formula; system; functional; remark; total spin magnetic moment (q = +2) [Bohr magnetons]; nearest-neighbour distance of the Zn atom (Zn–O), q = +2 [Å]; q_IAO(Zn), charge state +2 [e]
Zn substituting for Hf near the a-HfO2/a-In3GaZn2O8 interface; 0.9 Å deep in the a-HfO2 layer measured from interface 2, bonded to 8 O; hybrid DFT (HSE06); one site in one model; 0.00; 1.962; 1.51